According to r2SCAN, TiNb2In intermetallic (space group P4/mmm, No. 123) has a N(EF) of 1.06 per eV per atom.
At the r2SCAN level, Y2AuIn8 (space group P4/mmm) shows a N(EF) of 0.38 per eV per atom.
At the r2SCAN level, Ca2Rh3PdAs4 (calcium rhodium palladium arsenide) (space group P-4m2, No. 115) shows a N(EF) of 0.58 per eV per atom.
At the r2SCAN level, BaIn5 (space group Cmmm) shows a N(EF) of 0.41 per eV per atom.
According to r2SCAN, BaCa5 (space group Cm) has a N(EF) of 0.49 per eV per atom.
According to r2SCAN, Ta11W intermetallic (space group Cmmm, No. 65) has a N(EF) of 1.15 per eV per atom.
According to r2SCAN, Zr2Ti4C3Sb3 (space group C2/c, No. 15) has a N(EF) of 0.58 per eV per atom.
At the r2SCAN level, Pd5AgS (space group P4/mmm) shows a N(EF) of 0.44 per eV per atom.